First-principles data

| formula | space group | case | functional | remark | density of states within about 0.4 eV of the Fermi level [states/eV per atom] |
|---|---|---|---|---|---|
| Pd₂Ge | P31m | substitutional indium impurity at the germanium site (site 1 of 2), 1/9 substitution | rev-vdW-DF2 | - | 0.284 |
| Ge₃Bi₂Te₆ | P1 | - | HSE06 | - | 0.184 |
| Sc₂PSe | Pmmn | - | HSEsol | - | 0.298 |
| FeNiGa₂ | P4/mmm | substitutional zinc impurity at the gallium site, 1/16 substitution | LDA | - | 0.576 |
| Ge₃SiC₄ | Pm | substitutional tin impurity at the silicon site, 1/4 substitution | HSE06 | - | 0.186 |
| Sc₂ZrNiCu₂Al₂Ga | Amm2 | - | LDA | - | 0.602 |
| Zr₅Sb₃As | P6₃/mcm | substitutional tin impurity at the antimony site, 1/12 substitution | r2SCAN+rVV10+SOC | - | 0.516 |
| VCo₃ | Pm3̄m | substitutional rhodium impurity at the cobalt site, 1/24 substitution | PBEsol | - | 0.995 |
| Th3P4-type La₃S₄ | - | - | r2SCAN-L | doubtful: the average over energy may be far from the value at the Fermi level itself, and can even change the other way | 0.733 |
| ScAu₂Al | Fm3̄m | neutral vacant aluminum site, 32-site supercell | r2SCAN | - | 0.424 |
| Pt₃PdTe₈ | C2/m | substitutional phosphorus impurity at the tellurium site (site 1 of 3), 1/24 substitution | rev-vdW-DF2 | - | 0.385 |
| LaMgPd₂Hg | F222 | - | AM05 | - | 0.538 |